DFT results

Formula  System  Theory  Remark  Result
A-type lanthanum sesquioxide  La vacancy defect, charge -2, spin 1/2, about Cs symmetry, nucleus: O with 4 La at 2.36 to 2.55 Å and 1 O at 2.41 Å, part of the defect, 2.41 Å from the atom with the most spin  r2SCAN on HSE06 geometries  this charge is never the stable one; the state is in doubt  quadrupole coupling eQVzz/h of ¹⁷O -5.39 MHz; net spin on the atom (in its Voronoi cell) 0.307 electrons
CHCHC bound to the Si-terminated (210) face of HfSi (unit cell with b < c < a)  -  rev-vdW-DF2  this method missed its lab check  formation energy (against CH4(g) and H2(g)) 3.23 eV
unsupported (110) nanosheet comprising 8 cationic layers of m-ZrO2 (P21/c)  H2O uptake: 1 per 39 Å² per face  r2SCAN+rVV10  not checked against measurements; sensitive to the arrangement of H  magnitude of the difference between its faces' vacuum levels 0.00 eV; change in ionisation energy from the bare film (from the bulk band edge, mean of both faces) 0.79 eV
cycloocta-1,5-diene adlayer on Ir(211)  1.09 nm² cell, cod: 1,5-cyclooctadiene  rev-vdW-DF2  not checked against measurements  mean adsorption energy per adsorbate (negative if bound) (0.9 per nm²) -3.26 eV; mean adsorption energy per adsorbate (negative if bound) (1.8 per nm²) -2.99 eV; mean adsorption energy per adsorbate (negative if bound) (2.7 per nm²) -2.42 eV